First-principles data

## CaAlOsO5 in C2/c
r²SCAN results
maximum spin polarization of the current over all directions: 0.0 %
largest altermagnetic band splitting: 0.00 eV
average altermagnetic spin splitting: 0.000 eV
energy by which the lowest altermagnetic ordering is favored over its best non-AM competitor: -16.2 meV per magnetic atom

## orthorhombic RbCoO<sub>2</sub> in Cmce
r²SCAN results
maximum spin polarization of the current over all directions: 0.0 %
largest altermagnetic band splitting: 0.00 eV
average altermagnetic spin splitting: 0.000 eV
energy by which the lowest altermagnetic ordering is favored over its best non-AM competitor: -0.2 meV per magnetic atom

## delafossite cuprous ferrite
r²SCAN results
maximum spin polarization of the current over all directions: 0.0 %
largest altermagnetic band splitting: 0.00 eV
average altermagnetic spin splitting: 0.000 eV

## tetragonal tungsten oxydichloride (WOCl<sub>2</sub>) in P4<sub>2</sub>/mcm
r²SCAN+U results
maximum spin polarization of the current over all directions: 0.0 %
largest altermagnetic band splitting: 0.00 eV
average altermagnetic spin splitting: 0.000 eV
energy by which the lowest altermagnetic ordering is favored over its best non-AM competitor: 0.0 meV per magnetic atom

## orthorhombic CsCoVF<sub>6</sub> in Imma
r²SCAN+U results
maximum spin polarization of the current over all directions: 0.0 %
largest altermagnetic band splitting: 0.00 eV
average altermagnetic spin splitting: 0.000 eV
energy by which the lowest altermagnetic ordering is favored over its best non-AM competitor: -1.1 meV per magnetic atom

## monoclinic cobalt pyroarsenate (Co<sub>2</sub>As<sub>2</sub>O<sub>7</sub>) in Cm
r²SCAN+U results
maximum spin polarization of the current over all directions: 0.0 %
largest altermagnetic band splitting: 0.00 eV
average altermagnetic spin splitting: 0.000 eV
energy by which the lowest altermagnetic ordering is favored over its best non-AM competitor: -1.6 meV per magnetic atom

## Rb2CuCl4 in Cmce
r²SCAN+rVV10 results
maximum spin polarization of the current over all directions: 0.0 %
largest altermagnetic band splitting: 0.00 eV
average altermagnetic spin splitting: 0.000 eV
energy by which the lowest altermagnetic ordering is favored over its best non-AM competitor: -27.3 meV per magnetic atom

## CdFe(CO3)2 in P-1
r²SCAN+U results
maximum spin polarization of the current over all directions: 0.0 %
largest altermagnetic band splitting: 0.00 eV
average altermagnetic spin splitting: 0.000 eV

## monoclinic MnFe<sub>4</sub>F<sub>15</sub> in C2/c
r²SCAN+U results
maximum spin polarization of the current over all directions: 0.0 %
largest altermagnetic band splitting: 0.00 eV
average altermagnetic spin splitting: 0.000 eV
energy by which the lowest altermagnetic ordering is favored over its best non-AM competitor: -5.9 meV per magnetic atom

## orthorhombic Fe(OH)Cl in Cmc2<sub>1</sub>
r²SCAN results
maximum spin polarization of the current over all directions: 0.0 %
largest altermagnetic band splitting: 0.00 eV
average altermagnetic spin splitting: 0.000 eV
energy by which the lowest altermagnetic ordering is favored over its best non-AM competitor: -0.5 meV per magnetic atom

## orthorhombic FeVO<sub>3</sub>(OH) in Pmn2<sub>1</sub>
r²SCAN+U results
maximum spin polarization of the current over all directions: 0.0 %
largest altermagnetic band splitting: 0.00 eV
average altermagnetic spin splitting: 0.000 eV
energy by which the lowest altermagnetic ordering is favored over its best non-AM competitor: -11.5 meV per magnetic atom

## K2LiCuF6 in Fm-3m
r²SCAN results
maximum spin polarization of the current over all directions: 0.0 %
largest altermagnetic band splitting: 0.00 eV
average altermagnetic spin splitting: 0.000 eV

## tetragonal LiCrCl<sub>2</sub>F<sub>2</sub> in P-42<sub>1</sub>m
r²SCAN+U results
maximum spin polarization of the current over all directions: 0.0 %
largest altermagnetic band splitting: 0.00 eV
average altermagnetic spin splitting: 0.000 eV
energy by which the lowest altermagnetic ordering is favored over its best non-AM competitor: -0.7 meV per magnetic atom

## orthorhombic Mn<sub>5</sub>H<sub>2</sub>F<sub>8</sub> in Pmn2<sub>1</sub>
r²SCAN+U results
maximum spin polarization of the current over all directions: 0.0 %
largest altermagnetic band splitting: 0.00 eV
average altermagnetic spin splitting: 0.000 eV
energy by which the lowest altermagnetic ordering is favored over its best non-AM competitor: -3.1 meV per magnetic atom

## monoclinic MnScF<sub>6</sub> in C2/c
r²SCAN+U results
maximum spin polarization of the current over all directions: 0.0 %
largest altermagnetic band splitting: 0.00 eV
average altermagnetic spin splitting: 0.000 eV
energy by which the lowest altermagnetic ordering is favored over its best non-AM competitor: -6.4 meV per magnetic atom

## trirutile-type LiV<sub>2</sub>F<sub>6</sub>
r²SCAN+U results
maximum spin polarization of the current over all directions: 0.0 %
largest altermagnetic band splitting: 0.00 eV
average altermagnetic spin splitting: 0.000 eV
energy by which the lowest altermagnetic ordering is favored over its best non-AM competitor: -44.7 meV per magnetic atom

## orthorhombic osmium tetrafluoride (OsF<sub>4</sub>) in Fdd2
r²SCAN+rVV10 results
maximum spin polarization of the current over all directions: 0.0 %
largest altermagnetic band splitting: 0.00 eV
average altermagnetic spin splitting: 0.000 eV
energy by which the lowest altermagnetic ordering is favored over its best non-AM competitor: -12.2 meV per magnetic atom

## tetragonal Cs<sub>2</sub>BeMn<sub>2</sub>Te<sub>4</sub> in P4<sub>2</sub>/mcm
r²SCAN+rVV10 results
maximum spin polarization of the current over all directions: 0.0 %
largest altermagnetic band splitting: 0.00 eV
average altermagnetic spin splitting: 0.000 eV
energy by which the lowest altermagnetic ordering is favored over its best non-AM competitor: -2.0 meV per magnetic atom

## monoclinic AgZnF<sub>4</sub> in P2<sub>1</sub>/c
r²SCAN+rVV10 results
maximum spin polarization of the current over all directions: 0.0 %
largest altermagnetic band splitting: 0.00 eV
average altermagnetic spin splitting: 0.000 eV
energy by which the lowest altermagnetic ordering is favored over its best non-AM competitor: -3.9 meV per magnetic atom

## tetragonal Cs<sub>2</sub>CuHgCl<sub>6</sub> in P4<sub>2</sub>/mnm
r²SCAN+rVV10 results
maximum spin polarization of the current over all directions: 0.0 %
largest altermagnetic band splitting: 0.00 eV
average altermagnetic spin splitting: 0.000 eV
energy by which the lowest altermagnetic ordering is favored over its best non-AM competitor: -5.3 meV per magnetic atom

## monoclinic NiFeO(AsO<sub>4</sub>) in C2/m
r²SCAN+U results
maximum spin polarization of the current over all directions: 0.0 %
largest altermagnetic band splitting: 0.00 eV
average altermagnetic spin splitting: 0.000 eV
energy by which the lowest altermagnetic ordering is favored over its best non-AM competitor: -23.7 meV per magnetic atom

## orthorhombic RbTaReO<sub>6</sub> in Imma
r²SCAN+rVV10 results
maximum spin polarization of the current over all directions: 0.0 %
largest altermagnetic band splitting: 0.00 eV
average altermagnetic spin splitting: 0.000 eV

## belloite (Cu(OH)Cl)
r²SCAN results
maximum spin polarization of the current over all directions: 0.0 %
largest altermagnetic band splitting: 0.00 eV
average altermagnetic spin splitting: 0.000 eV
energy by which the lowest altermagnetic ordering is favored over its best non-AM competitor: -2.0 meV per magnetic atom

## orthorhombic VCoP in Pnma
r²SCAN results
maximum spin polarization of the current over all directions: 0.0 %
largest altermagnetic band splitting: 0.00 eV
average altermagnetic spin splitting: 0.000 eV
energy by which the lowest altermagnetic ordering is favored over its best non-AM competitor: -23.0 meV per magnetic atom